Simulation summary

formula; symmetry; case; functional; remark; result; expt.
tetragonal aluminum arsenide; I-4m2; germanium dopant on an arsenic site, under -1% of biaxial strain in the (001) plane, 1 in 27; PBE+D3(BJ); doubtful: it includes the strain energy of another functional's geometry; substitution energy 1.88 eV; -
tetragonal AgAu; P4/mmm; -; DFT-PBE; -; volume 17.7 Å³/atom; -
jadeite (NaAlSi2O6); C2/c; neutral aluminum vacancy, 40-atom cell; DFT-PBEsol; -; "mean outward shift of the defect site's first shell of neighbours 0.166 Å; largest shift of a host atom 0.274 Å"; -
rhombohedral ordered GaTe0.5Se0.5; R3m; -; PBE+D3(BJ); -; volume 27.2 Å³/atom; -
1T-nickel ditelluride; P-3m1; neutral nickel vacancy, 27-atom cell; DFT (LDA); -; density of states within about 0.4 eV of the Fermi level 0.550 states/eV per atom; -
ε-FeSi; P213; -; HSEsol; doubtful: the step to a band edge, which was taken from another method's bands, may not hold here; calculated band gap 1.37 eV; band gap 0.05 eV (B20 (ε))
Nb2CN; Imm2; (100) surface, 9.0 Å film; DFT-PBE; -; work function 3.97 eV; -
rhombohedral BiFeO3; R3c; Mn substituting for Fe, 1 in 6; HSEsol; doubtful; calculated widest gap near the Fermi level 1.831 eV; -